crystal  system  method  result
Sb₂Te₃  lattice Sb atom given an initial recoil energy, tetradymite, 6 Te neighbours, 140 atoms, 0 K, r2SCAN+rVV10 lattice, kick direction [-0.49 -0.51 1 -0.26], 24° off the nearest bond, impact parameter 1.3 Å at the Te atom 2.9 Å downstream, one simulation after a 13.1 eV kick  r2SCAN molecular dynamics  kinetic energy of the primary knock-on atom at 861.74 fs 0.03 eV; kinetic energy of the primary knock-on atom at 1289.24 fs 0.04 eV
MoS₂  lattice S atom given an initial recoil energy, 2H polytype, bonded to 3 Mo, 150-atom supercell at 0 K, r2SCAN+rVV10 lattice, recoil along [0.8 -1 0.2 -0.14], 60° off a bond direction, passing 1.4 Å from the S atom 2.8 Å ahead, single trajectory at 13.1 eV recoil  r2SCAN molecular dynamics  kinetic energy of the primary knock-on atom at 442.99 fs 0.04 eV